Computed values

## 3C-carborundum (F$\bar{4}$3m), phosphorus-vacancy pair (PSi–VSi), 3C polytype, charge 0, spin 3/2, about Cs symmetry, nucleus: Si with 4 C at 1.84 to 1.90 Å, 1.84 Å from the atom with the most spin, mean of 2 alike
HSE06 hybrid DFT results
remark: the isotropic part lacks core polarization
isotropic ²⁹Si hyperfine coupling a: 10.0 MHz
axial ²⁹Si hyperfine coupling b (A∥ = a + 2b): 0.18 MHz